Calculated properties

crystal & symmetry & method & remark & mixing energy relative to Fe2IrAl3 and Fe2RuAl3 in the P4/mmm structure [meV atom⁻¹] \\
\hline
Fe4RuIrAl6 & I4/mmm, tetragonal & rev-vdW-DF2 & doubtful: it includes the strain energy of another functional's geometry & -6.622 \\